DFT results

[GGA-PBEsol] Rb₂Na₂Ag₂SbP (Pm, monoclinic): median optical transition energy E_med = 2.835 eV